1. RuSb (Pnma): SevenNet-0 (machine-learned potential) ΔEf -0.17 eV atom⁻¹
2. KTiO3 (C2/m): HSE ΔEf -2.35 eV atom⁻¹
3. Rb2LaReN4 (I-4): GGA-PBEsol ΔEf -0.65 eV atom⁻¹
4. HfZrCu2Ga2 (P-6m2), 2 + 2 superlattice: HSE ΔEf -0.44 eV atom⁻¹
5. Cu₂AuGaSe₄ (I4̄2m): MACE-MPA-0 (machine-learned potential) ΔEf -0.26 eV atom⁻¹
6. SrCaVO₃ (P2/c), 2 + 2 superlattice: r2SCAN+D3(BJ) (remark: not the ground state; doubtful: it includes the strain energy of another functional's geometry) ΔEf -2.77 eV atom⁻¹
7. VZnAlGa (Pmm2), 2 + 2 superlattice: PET-OMAD-S (machine-learned potential) ΔEf -0.17 eV atom⁻¹
8. Ni₂AsSe₂, 2D sheet: r2SCAN+D3(BJ) ΔEf -0.27 eV atom⁻¹
9. YRuPd (Imma): r²SCAN (remark: doubtful: it includes the strain energy of another functional's geometry) ΔEf -0.53 eV atom⁻¹
10. CsAlBiH (P3m1): GGA-PBEsol ΔEf -0.28 eV atom⁻¹
11. NiPtO4 (P-3m1), 2 + 2 superlattice: rVV10 ΔEf -0.65 eV atom⁻¹
12. Pb3SnSeSTe2 (Pm), 2 + 2 superlattice: r²SCAN ΔEf -0.50 eV atom⁻¹
13. TaTiSi (P4/nbm), 2 + 2 superlattice: rMS-RPBEl (remark: doubtful: it includes the strain energy of another functional's geometry) ΔEf -0.63 eV atom⁻¹
14. Sc₄CuAuZnAl (R3m), 1 + 1 superlattice: MACE-MPA-0 (machine-learned potential) ΔEf -0.46 eV atom⁻¹
15. ordered Sc₀.₅Al₀.₂₅Ga₀.₂₅N (Pm), 3 + 3 superlattice: GGA-PBEsol ΔEf -1.37 eV atom⁻¹
16. Y₂SeSF₂ (P2/m), 1 + 1 superlattice: GGA-PBEsol ΔEf -2.92 eV atom⁻¹